NiFeMn2 (space group No. 123) | PBE+rVV10L | formation energy 0.05 eV/atom
Al7Ga (space group No. 166) | PBE+D3 (remark: doubtful: it includes the strain energy of another functional's geometry) | formation energy 0.01 eV/atom